Calculated properties

HSE06@PBE predicts that the neutral Be_i defect in orthorhombic BeBr2 in Ibam (30-atom cell) has a theoretical maximum bandgap in the neighbourhood of the Fermi energy of 4.714 eV and a theoretical HOMO-LUMO energy gap ΔE_HL of 4.714 eV.
rev-vdW-DF2 predicts that a two-dimensional crystal of triclinic H5As3O10 in P-1 (1 layer) has a direction-averaged hole mass m_h (harmonic mean) of 4.026 m₀.
PW91 gives Zr2TiN3 in P-3m1 a N(E) within ~0.4 eV of E_F of 0.350 states/eV per atom.
GGA-PBE gives a thin film exposing the (001) face of SnSc2O5 (about 10 Å thick (on the ordered crystal's own axes)) an E_vac − E_VBM of 5.36 eV.
WC predicts that a two-dimensional crystal of VBr3 has a net magnetization of 0.50 μB/atom.
LDA predicts that a two-dimensional crystal of rhombohedral CaCl2 in R-3m (1 layer) (remark: doubtful: it includes the strain energy of another functional's geometry) has an E_form of -2.69 eV/atom.
r²SCAN gives a (110)-oriented cubic Fe2TaSc surface in Fm-3m (4.3 Å film) (remark: doubtful) a N(E) within ~0.2 eV of E_F of 1.358 states/eV per atom.
PW91 gives the (100) surface of Si3GeSn2 in Imm2 (8.2 Å film, hydrogen-capped) an E_vac − E_VBM of 4.46 eV.
r²SCAN predicts that Ta2Si in I4/mcm has a N(E) within ~0.2 eV of E_F of 0.515 states/eV per atom.
WC gives In substituting for Al in MgAl2 in I41/amd (under +1.5% of biaxial strain in the (001) plane, 1 in 16) a N(E) within ~0.4 eV of E_F of 0.406 states/eV per atom.
PET-OMAD-S (machine-learned potential) gives the neutral Sb_Al defect in rhombohedral ordered Ga0.5Al0.5P0.5Sb0.5 in R3m (28-atom cell, from the pure elements) a ΔE_f of 1.51 eV.
r²SCAN+rVV10 predicts that a sheet of ScGe2SbS5 in P3m1 (1 layer) (remark: doubtful) has an E_vac − E_VBM of 5.18 eV.
PET-OMAD-S (machine-learned potential) predicts that the neutral B_i defect in rock-salt ZrN (32-atom cell, N-rich) has a ΔE_f of 4.12 eV.
LDA gives a two-dimensional crystal of trigonal HfSSe in P3m1 (1 layer) a direction-averaged hole mass m_h (harmonic mean) of 0.180 m₀.
GGA-PBEsol gives the Ge_N defect in willemite-II Si3N4 (1 in 16) an a-axis length of 6.594 Å, a mean distance between the dopant and its 3 nearest neighbours of 2.162 Å and a volume change per atom of 6.382 %.
GGA-PBEsol gives a neutral Hf vacancy in BaHfO2S in P4mm (30-atom cell) (remark: doubtful: the moment doesn't fit the electron count, so bands are partly filled on this k-mesh) a theoretical maximum bandgap in the neighbourhood of the Fermi energy of 3.289 eV and a theoretical HOMO-LUMO energy gap ΔE_HL of 0.000 eV.